Simulation summary

According to HSE06, NiAuIn [Imma, No. 74] (remark: without LO-TO splitting) has a maximum zone-center phonon frequency (no LO-TO splitting) of 243 cm⁻¹.